dissociation step *Co(PF2)(PF3) → *Co(PF3) + *PF2 on the (110) facet of CoAl terminated by both Al and Co | r2SCAN+rVV10//rev-vdW-DF2 (remark: the same calculation in rev-vdW-DF2 missed its lab check; the energy of spin polarization is rev-vdW-DF2's; may be too high, as its change with spin is borrowed; an earlier saddle may be higher; the slab's lower magnetic state isn't used) | activation barrier from the adsorbed reactant 0.78 eV
elementary step *AlCl → *Al + *Cl on Mo(321) | optB88-vdW//rev-vdW-DF2 (remark: the same calculation in rev-vdW-DF2 missed its lab check) | activation barrier from the adsorbed reactant 0.06 eV | energy of the transition state relative to the gas-phase reactant -3.42 eV
the reaction SiH2N(C(CH3)(NCH3))(CH3)* → Me-amd* + SiH2* on Ir(111), Me-amd: N,N'-dimethylacetamidinate | optB88-vdW//rev-vdW-DF2 (remark: the same calculation in rev-vdW-DF2 missed its lab check) | activation barrier from the adsorbed reactant 0.96 eV
splitting of Nb(CH3O)2* into Nb(CH3O)* and CH3O* on the NbSi2(10-12) surface with silicon as the outermost layer | RPBE//rev-vdW-DF2 (remark: the saddle has no imaginary mode on a rigid slab) | activation barrier from the adsorbed reactant 0.01 eV
CH3NCH* → CH3NC* + H* on Co/Si-terminated CoSi(100) | RPBE//rev-vdW-DF2 | activation barrier from the adsorbed reactant 0.90 eV
the reaction Al(N(CH3)2)3* → Al(N(CH3)2)2* + N(CH3)2* on Al-terminated Al3Ti(110) | r2SCAN+rVV10//rev-vdW-DF2 (remark: the same calculation in rev-vdW-DF2 missed its lab check; the saddle has no imaginary mode on a rigid slab; the barrier may be too low, as DFT didn't follow the whole path) | activation barrier from the adsorbed reactant 0.78 eV | energy of the transition state relative to the gas-phase reactant -2.07 eV
CCHCHCCHC_ads → CHCCHCHC_ads + C_ads on TiSi2(021) (C49 phase, Si surface termination, Miller indices for a < c < b) | RPBE//rev-vdW-DF2 | activation barrier from the adsorbed reactant 1.70 eV
elementary step SiCl2CH3* → SiClCH3* + Cl* on the Ru/Si-terminated (110) surface of RuSi in the CsCl structure type | optB88-vdW//rev-vdW-DF2 (remark: the same calculation in rev-vdW-DF2 missed its lab check) | activation barrier from the adsorbed reactant 0.73 eV
dissociation of adsorbed CH3OH into adsorbed CH3O and an adsorbed H atom on Ni-terminated δ-Ni2Si(100) (axes b < a < c) | r2SCAN+rVV10//rev-vdW-DF2 (remark: the same calculation in rev-vdW-DF2 missed its lab check) | activation barrier from the adsorbed reactant 1.05 eV | energy of the transition state relative to the gas-phase reactant 0.06 eV
the reaction Ru(PF2)2(PF3)* → Ru(PF2)(PF3)* + PF2* on Ru(0001) | optB88-vdW//rev-vdW-DF2 (remark: the same calculation in rev-vdW-DF2 missed its lab check; a ligand is bound by another atom than usual) | activation barrier from the adsorbed reactant 0.80 eV
the reaction W(CO)4* → W(CO)3* + CO* on W(110) | r2SCAN+rVV10//rev-vdW-DF2 (remark: the same calculation in rev-vdW-DF2 missed its lab check; the barrier may be far too high, as the path may not begin at the reactant's lowest pose) | activation barrier from the adsorbed reactant 0.65 eV
surface reaction C2H5* → C2H4* + H* on the Al-terminated γ-TiAl(110) surface | optB88-vdW//rev-vdW-DF2 (remark: the same calculation in rev-vdW-DF2 missed its lab check) | activation barrier from the adsorbed reactant 1.00 eV
HCN* → CN* + H* on Hf/N-terminated HfN(100) | rev-vdW-DF2 (remark: this method missed its lab check; the program warned about an electronic state) | activation barrier from the adsorbed reactant 0.84 eV
the reaction NiO(acac)* → NiO* + acac* on Ni(111), acac: acetylacetonate | RPBE//rev-vdW-DF2 (remark: the saddle has no imaginary mode on a rigid slab; DFT didn't follow the whole path) | activation barrier from the adsorbed reactant 1.07 eV
surface reaction COOH* → CO2* + H* on the Si-terminated MnP-type RhSi(011) surface (axes b < a < c) | RPBE//rev-vdW-DF2 | activation barrier from the adsorbed reactant 0.81 eV
reaction Ta((CH3)3CN)(N(CH3)2)2(NH3)* → Ta((CH3)3CN)(N(CH3)2)2(NH2)* + H* on N-terminated ε-TaN(10-11) | optB88-vdW//rev-vdW-DF2 (remark: the same calculation in rev-vdW-DF2 missed its lab check) | activation barrier from the adsorbed reactant 0.83 eV
*CHOH → *COH + *H on RuAl(100) (Al-terminated) | rev-vdW-DF2 (remark: this method missed its lab check) | activation barrier from the adsorbed reactant 1.09 eV
reaction AlH3(N(CH3)3)* → AlH2(N(CH3)3)* + H* on Al/Ni-terminated NiAl(110) precovered with 2.4 acac per nm², 1.64 nm² cell, acac: acetylacetonate | optB88-vdW//rev-vdW-DF2 (remark: the same calculation in rev-vdW-DF2 missed its lab check on clean surfaces' barriers) | activation barrier from the adsorbed reactant 0.28 eV | energy of the transition state relative to the gas-phase reactant -1.50 eV
surface reaction cyclo[CH2CH2CHCHCH](ads) → CpH(ads) + H(ads) on Co/Si-terminated CoSi2(110) | rev-vdW-DF2 (remark: this method missed its lab check; the barrier may be too low, as DFT didn't follow the whole path) | activation barrier from the adsorbed reactant 0.66 eV
the reaction CH3C(CH2)N* → CH2C(CH2)N* + H* on Si-terminated NiSi2(111) | r2SCAN+rVV10//rev-vdW-DF2 (remark: the same calculation in rev-vdW-DF2 missed its lab check) | activation barrier from the adsorbed reactant 1.05 eV
dissociation step *CH2CN → *CH2 + *CN on the (111) facet of NiSi terminated by both Ni and Si | RPBE//rev-vdW-DF2 | activation barrier from the adsorbed reactant 2.02 eV
surface reaction BN(ads) → B(ads) + N(ads) on Si-terminated TaSi2(10-12) | optB88-vdW//rev-vdW-DF2 (remark: the same calculation in rev-vdW-DF2 missed its lab check) | activation barrier from the adsorbed reactant 0.89 eV
*SiBr2Cl → *SiBrCl + *Br on Mo3Si(110) (Si-terminated) | optB88-vdW//rev-vdW-DF2 (remark: the same calculation in rev-vdW-DF2 missed its lab check) | activation barrier from the adsorbed reactant 0.22 eV
reaction W((CH3)3CN)2(N(CH3)2)2* → W((CH3)3CN)2(N(CH3)2)* + N(CH3)2* on Si-terminated tetragonal WSi2(112) | optB88-vdW//rev-vdW-DF2 (remark: the same calculation in rev-vdW-DF2 missed its lab check) | activation barrier from the adsorbed reactant 0.57 eV | energy of the transition state relative to the gas-phase reactant -2.34 eV